Calculated properties

r2SCAN gives hexagonal As1 La2 P1 Pd2 (space group #187) a number of 5d electrons per lanthanum atom in filled states of 1.9, an E$_F$-referenced center of mass of the occupied La 5d partial DOS of -3.28 eV, a number of 4f electrons per lanthanum atom in filled states of 0.2, an E$_F$-referenced center of mass of the occupied La 4f partial DOS of -2.36 eV, a number of 4d electrons per palladium atom in filled states of 9.3 and an E$_F$-referenced center of mass of the occupied Pd 4d partial DOS of -3.73 eV.